First-principles data

r2SCAN gives an O atom (bonded to 3 Zn; 2.98 Å from the defect) at an O vacancy holding one H (charge -1; as H on metal; the missing O was bonded to 5 Zn; nearest metals Zn at 2.0 Å, Zn at 2.0 Å, Zn at 2.2 Å, Zn at 2.4 Å and Zn at 2.5 Å) in amorphous Ga-Zn mixed oxide with a molar Ga-to-Zn ratio of 1:5 (remark: such values missed their lab check; a learned potential made the glass; it may ionize in a larger cell; metals trap two of the electrons, and in HSE06 such forms are almost never as stable as charge +1) a ¹⁷O C_Q of 3.33 MHz and an electric-field-gradient (EFG) asymmetry η of 0.23. LAK on r2SCAN geometries gives an O atom (bonded to 3 In; 3.03 Å from the defect) at an O vacancy (charge 0; the missing O was bonded to 2 In, 1 Ga and 1 Zn; nearest metals In at 1.7 Å, Ga at 1.8 Å, Zn at 2.2 Å, In at 2.4 Å and In at 3.4 Å) in amorphous 3:2:1 indium-gallium-zinc oxide (remark: such values missed their lab check; a learned potential made the glass) a ¹⁷O C_Q of 4.52 MHz. r2SCAN gives an O atom (bonded to 1 In and 2 Ga; 2.98 Å from the defect) at an O vacancy holding one H (charge +1; as H on metal; the missing O was bonded to 1 In, 1 Ga and 1 Zn; nearest metals Ga at 1.9 Å, In at 2.2 Å, Zn at 2.2 Å, Ga at 3.4 Å and Ga at 3.6 Å) in amorphous In-Ga-Zn oxide (In:Ga:Zn = 1:4:1) (remark: such values missed their lab check; a learned potential made the glass) a ¹⁷O C_Q of 5.27 MHz and an electric-field-gradient (EFG) asymmetry η of 0.75. r2SCAN gives an O atom (bonded to 3 Ga at 1.79 to 1.94 Å) in amorphous-phase Ga2O3 (sample 8, generated by quenching, no defect introduced) (remark: such values missed their lab check; a learned potential made the glass) a ¹⁷O C_Q of 4.77 MHz and an electric-field-gradient (EFG) asymmetry η of 0.35. HSE06 on r2SCAN geometries predicts that an O atom (bonded to 1 In and 3 Zn; 3.80 Å from the defect) at interstitial H (charge -1; as a hydroxyl; nearest metals Zn at 2.4 Å, In at 2.5 Å, Zn at 2.6 Å, In at 2.7 Å and Zn at 2.7 Å) in amorphous In-Zn mixed oxide with a molar In-to-Zn ratio of 1:2 (remark: such values missed their lab check; a learned potential made the glass; it may ionize in a larger cell; metals trap two of the electrons, and in HSE06 such forms are almost never as stable as charge +1) has a ¹⁷O C_Q of 1.41 MHz. LAK on r2SCAN geometries predicts that an O atom (bonded to 1 In and 3 Ga; 3.41 Å from the defect) at interstitial H (charge +1; as a hydroxyl; nearest metals Ga at 2.4 Å, Ga at 2.4 Å, Ga at 3.0 Å, Ga at 3.1 Å and In at 3.4 Å) in amorphous In-Ga oxide (In:Ga = 1:2) (remark: such values missed their lab check; a learned potential made the glass) has a ¹⁷O C_Q of 3.68 MHz. LAK on r2SCAN geometries predicts that an O atom (bonded to 3 In; to 4 In without the defect; 2.51 Å from the defect) at an O vacancy holding one H (charge -1; as H on metal; the missing O was bonded to 2 In and 1 Ga; nearest metals Ga at 1.8 Å, In at 2.0 Å, In at 2.4 Å, In at 3.4 Å and In at 3.5 Å) in amorphous In-Ga mixed oxide with a molar In-to-Ga ratio of 2:1 (remark: such values missed their lab check; a learned potential made the glass; it may ionize in a larger cell; metals trap two of the electrons, and in HSE06 such forms are almost never as stable as charge +1; includes a lasting rearrangement of the glass) has a ¹⁷O C_Q of 4.71 MHz. HSE06 on r2SCAN geometries gives an O atom (bonded to 2 Ga and 1 Zn at 1.83 to 2.03 Å) in amorphous 1:2:1 indium-gallium-zinc oxide (sample 6, generated by quenching, no defect introduced) (remark: such values missed their lab check; a learned potential made the glass) a ¹⁷O C_Q of 4.69 MHz.